First-principles data

titanium molybdenum silicide TiMoSi2 [No. 25]; LDA; calculated E_g: 0.0 eV
KTaF6 (potassium hexafluorotantalate(V)) [No. 225], at the lattice parameters of RbTaF6; TM; calculated E_g: 6.4 eV